[RPBE] S segregants at the asymmetric 52.2° Σ75 (3 4̄ 0)/(2 1̄1 10) grain boundary in fcc Cu, lowest arrangement found, 4.17 solute atoms per nm² (remark: not checked against measurements; the solute changed the boundary's structure; a lower structure may exist): average segregation energy per solute atom, referenced to the solute's most stable site in bulk Cu (negative = bound) = -0.93 eV